Simulation summary

Cd2PCl2 (P21/c) / DFT-r2SCAN (remark: without LO-TO splitting) / maximum zone-center phonon frequency (no LO-TO splitting) 474 cm⁻¹
FePO4 (Cmcm), at 300 K / r2SCAN+U / frequency below which phonons contribute 50% of κL 90 cm⁻¹ / frequency below which phonons contribute 90% of κL 231 cm⁻¹
BaAuSeF (Cmme, No. 67) / DFT-r2SCAN / low-frequency dielectric constant 11.0
monoclinic LaTaO4 / DFT-r2SCAN / La a-axis RMS displacement at 298 K 0.088 angstrom / root mean square displacement (RMSD) of La along the crystallographic b axis at 298 K 0.071 angstrom / u_rms of La along c at 298 K 0.064 angstrom / Ta a-axis RMS displacement at 298 K 0.062 angstrom / root mean square displacement (RMSD) of Ta along the crystallographic b axis at 298 K 0.059 angstrom / u_rms of Ta along c at 298 K 0.073 angstrom
Y6MgSi2S14 (P3, No. 143) / DFT-r2SCAN / frequency of the strongest IR mode 275 cm⁻¹ / integrated intensity of the strongest infrared absorption band 2488 km/mol / summed IR intensity ΣI_IR 12299 km/mol / ωLO,max 581 cm⁻¹
Cd2P3I (C2/c, No. 15), conduction electrons / HSE06 with spin–orbit coupling / Seebeck coefficient α for a doping density of 1e+18/cm³ at 300 K -392 μV/K / Seebeck coefficient α for a doping density of 1e+19/cm³ at 300 K -203 μV/K / Seebeck coefficient α for a doping density of 1e+20/cm³ at 300 K -69 μV/K / Seebeck coefficient α for a doping density of 1e+21/cm³ at 300 K -37 μV/K
Ag2HgSnSe2S2 (Fmm2, No. 42), conduction electrons / HSE06 with spin–orbit coupling / Seebeck coefficient α for a doping density of 1e+18/cm³ at 300 K -201 μV/K / Seebeck coefficient α for a doping density of 1e+19/cm³ at 300 K -68 μV/K
Mg(HSeO3)2 (P2_1/c, No. 14), at T = 300 K / DFT-r2SCAN / lattice thermal conductivity along the a axis 3.6 W/m·K / κL along b 2.4 W/m·K / lattice part of the thermal conductivity along c 3.2 W/m·K